Simulation summary

1. SrPtWO6 (space group P312): PBEsol theoretical E_g (direct) 1.893 eV
2. rhombohedral ordered Cd0.75Zn0.25S0.75Te0.25 (space group R3m): Stillinger-Weber (force field) V/N 26 Å3/atom